Calculated properties

Ca_{Ga}-Ge_{Ga} in hexagonal GaN (charge +1, spin 1/2, about C1 symmetry, nucleus: Ga with 4 N at 1.92 to 1.96 Å, 1.96 Å from the atom with the most spin, the higher in isotropic coupling's size of 2 such) was studied in DD-PBE0 on HSE06 geometries, where its ⁶⁹Ga quadrupole coupling constant equals 19.7 MHz and its integrated spin magnetization in the atom's Voronoi volume equals -0.007 electrons. Within DD-PBE0 on HSE06 geometries, Mg_{Ga}-Mg_{Ga} in monoclinic Ga2O3 (charge 0, spin 1, on the Ga site with 4 O at a mean 1.84 Å and the Ga site with 6 O at a mean 2.00 Å, about C1 symmetry, nucleus: Ga with 4 O at 1.82 to 1.88 Å, 1.88 Å from the atom with the most spin) is found to have a ⁶⁹Ga quadrupole coupling constant of 27.5 MHz and an integrated spin magnetization in the atom's Voronoi volume of -0.006 electrons.